Compound  Space group  Functional  Result
ZnPbBr4  P2/m  r2SCAN+D3(BJ)  lattice constant a 6.264 Å; lattice constant b 3.951 Å; lattice constant c 7.314 Å; density 5.439 g/cm³; mean distance to the nearest neighbour 2.712 Å; mean distance from Zn to its 6 nearest neighbours 2.659 Å
Fe2Co  No. 12  PBEsol  lattice constant a 3.956 Å; lattice constant b 3.956 Å; lattice constant c 4.671 Å; density 8.554 g/cm³; mean distance to the nearest neighbour 2.424 Å; mean distance from Co to its 8 nearest neighbours 2.424 Å